Calculated properties

amorphous In-Ga-Zn oxide (In:Ga:Zn = 2:1:2), In atom (with a share of the trapped electrons; neighbours O at 2.15, 2.18, 2.19, 2.24 and 2.41 Å; nearest metal Ga at 2.73 Å; 1.94 Å from the defect) at an O vacancy (charge 0; the missing O was bonded to 1 In and 2 Ga; nearest metals Ga at 1.2 Å, In at 1.9 Å, Ga at 2.1 Å, Ga at 3.3 Å and Zn at 3.4 Å) by LAK on r2SCAN geometries (remark: such values missed their lab check, which had only other elements; a learned potential made the glass; it may ionize in a larger cell; the sign means little, as η is near 1) => quadrupole coupling C_Q of ¹¹⁵In -146 MHz, field-gradient asymmetry η 0.97